DFT results

Q: What does HSE06 give for Na2GeBr2Cl2 (Cmmm)?
A: The calculated band gap is 3.67 eV.

Q: What does r2SCAN give for hexagonal Ta<sub>4</sub>Pt<sub>3</sub> (#191) (lattice fixed to that of Ta<sub>4</sub>Co<sub>3</sub>)?
A: The mean distance to the nearest neighbour is 2.517 Å and the mean distance from the Pt site to its 12 nearest neighbours is 2.669 Å.

Task: estimate the r2SCAN result for orthorhombic ordered Ge<sub>0.5</sub>Si<sub>2.5</sub>C (#38).
Answer: volume 15.1 Å³/atom

Q: What does LDA give for InAlGa2S6 (Cm) (remark: doubtful: it includes the strain energy of another functional's geometry)?
A: The energy of formation is -0.82 eV/atom.